Calculated properties

formula & symmetry & system & theory & remark & substitution energy [eV] \\
\hline
tetragonal NbSiSe & #129 & substitutional Ga on the Si site, 1-in-8 replacement & rev-vdW-DF2 & doubtful: it includes the strain energy of another functional's geometry & 0.45 \\